{"compound": "HfO2/SiO2 on Si(001)", "system": "Si atom (bonded to 3 Si at 2.34 to 2.40 Å and 1 Al at 2.38 Å; bonded to the added Al; 1.7 Å into the Si from the Si/SiO2 interface at the channel's upper face) at a Si dangling bond (backed by two Si and one O) with Al in place of the Si (charge 0; 0.7 Å into the Si from the Si/SiO2 interface at the channel's upper face) in a stack", "method": "HSE06", "remark": "one small model of the interface", "intrinsic-atomic-orbital (IAO) charge of Si (ground state) [e]": -0.27}
{"compound": "Si3N4 on Si(001)", "system": "Si atom (bonded to 1 H at 1.61 Å and 3 Si at 2.32 to 2.34 Å; bonded to the added H; 9.1 Å into the Si from the other interface) at interstitial H (charge +1; 8.3 Å into the Si from the interface) in a stack", "method": "HSE06", "remark": "one small model of the interface", "intrinsic-atomic-orbital (IAO) charge of Si (ground state) [e]": 0.22}
{"compound": "layer of SiO₂ on top of Si₃N₄", "system": "Si atom (bonded to 1 O at 1.64 Å and 3 N at 1.71 to 1.77 Å; 3.1 Å from the defect's centre; 1.7 Å into the amorphous Si3N4 from the interface) at an N dangling bond (backed by two Si) with Se in place of the N (charge +1; spin moment 1 μB; 4.2 Å into the amorphous Si3N4 from the interface) in a stack", "method": "HSE06", "remark": "one small model of the interface", "intrinsic-atomic-orbital (IAO) charge of Si (ground state) [e]": 1.54}